First-principles data

PBE0-D3(BJ)//ωB97X-D3(BJ) run on gas-phase DEA reaction SiBr3I + e⁻ → SiBr3 + I⁻ (remark: not checked against measurements) finished: reaction threshold energy from thermochemistry at 0 K = -0.05 eV
rev-vdW-DF2 run on the reaction CH2C(CH2)NH* → CH2C(CH2)N* + H* on Cu(111) (remark: this method missed its lab check) finished: Ea from the adsorbed reactant = 1.65 eV
rev-vdW-DF2 run on reaction CH3C(CH2)CH3* + O* → CH3C(CH2)CH2* + OH* on the Mo(111) surface (remark: this method missed its lab check) finished: barrier height from the separately adsorbed reactants = 0.75 eV
transition-state theory on r²SCAN+rVV10 run on a-SiO2 (4.1 OH/nm²), tricarbonyl(trimethylenemethane)ruthenium adsorbed on a full inhibitor layer of methanesulfonic acid (bound by MeSO3H + OH* → CH3SO3* + H2O; 3.4 per nm²), at a gas pressure of 10 Pa, in a 1.45 nm² simulation cell (remark: not checked against measurements; one patch of a glass that a learned potential made; the slab has a lower form; with estimated vibrations) finished: log10 of the equilibrium fractional coverage of the molecular (non-dissociated) precursor state at 250 °C, ignoring its reactions = -8.0
r²SCAN-D4//ωB97X-D3(BJ) run on gas-phase electron-impact dissociative ionization MoF5(OH) + e⁻ → OH⁺ + MoF5 + 2e⁻ (remark: not checked against measurements) finished: reaction threshold energy from thermochemistry at 0 K = 16.16 eV
rev-vdW-DF2//r²SCAN+rVV10 run on thiophene adsorbed on β-Si3N4(0001) with 6.0 NH2 and 6.0 NH per nm², coverage 0.67 per nm², intact (remark: not checked against measurements) finished: electronic adsorption energy ΔE_ads, exothermic negative = -0.34 eV
r²SCAN-D4//ωB97X-D3(BJ) run on gas-phase dissociative electron attachment e⁻ + c-C4H7F → C4H7 (SMILES [CH]1CCC1) + F⁻, parent molecule: fluorocyclobutane (remark: not checked against measurements) finished: reaction threshold energy from thermochemistry at 0 K = 1.49 eV
LAK on r²SCAN geometries run on amorphous-phase InGaZnO4, O atom (bonded to 3 In and 1 Zn; 3.20 Å from the defect) at an O vacancy (charge +2; the missing O was bonded to 1 In, 1 Ga and 1 Zn; nearest metals In at 1.7 Å, Zn at 2.1 Å, Zn at 3.0 Å, Ga at 3.1 Å and Ga at 3.4 Å) (remark: such values missed their lab check; a learned potential made the glass; includes a lasting rearrangement of the glass) finished: C_Q(¹⁷O) = -1.97 MHz
HSE06 on r²SCAN geometries run on amorphous Ga-Zn oxide (Ga:Zn = 1:2), O atom (neighbours Ga at 1.86 Å (which has 4 O), Zn at 1.92 Å (4 O), Zn at 2.15 Å (4 O), Zn at 2.27 Å (4 O); 2.61 Å from the defect) at an O vacancy (charge +1; the missing O was bonded to 4 Zn; nearest metals Zn at 1.7 Å, Zn at 2.1 Å, Zn at 2.1 Å, Zn at 2.6 Å and Zn at 3.2 Å) (remark: a learned potential made the glass; this form is never the stable one in HSE06) finished: s-projected atomic spin population (PAW sphere) = 0.011 electrons, l = 1 projected spin population in the atom's PAW augmentation sphere = 0.033 electrons
scalar-relativistic r²SCAN run on free pair of neutral carbon and palladium atoms, lowest state found, a positive value means Pd is the positive end of the dipole finished: dipole moment with the atoms 1 Å apart = -2.90 D, dipole moment with the atoms 1.1 Å apart = -2.20 D, dipole moment with the atoms 1.2 Å apart = -1.48 D, dipole moment with the atoms 1.3 Å apart = -0.77 D, dipole moment with the atoms 1.4 Å apart = -0.10 D, dipole moment with the atoms 1.5 Å apart = 0.51 D
r²SCAN run on Rh in Fm-3m, cubic, diffusion of the Cr_{Rh}-V_{Rh} complex, path: the lowest for long-range travel (remark: the same calculation in PBEsol missed its lab check) finished: ΔP_min, lowest principal value of the transition-state elastic dipole tensor less the orientational average of the ground-state one (P > 0 for expansion) = -0.5 eV, second-largest eigenvalue of the migration dipole tensor P_sad − ⟨Pgs⟩, ground state averaged over its orientations, positive sign for dilation = 0.7 eV, maximum eigenvalue of the elastic dipole difference P_saddle − ⟨Pgs⟩, with ⟨ ⟩ the average over orientations (positive = expansive) = 10.6 eV
r²SCAN+rVV10 run on perovskite phase of LaLuO3, (001)-oriented film under +2% biaxial strain, space group P21/m (remark: not checked against measurements) finished: effective CN of Lu atoms = 6, largest deviation of Lu from its ideal lattice site = 0.00 angstrom, largest deviation of O from its ideal lattice site = 0.73 angstrom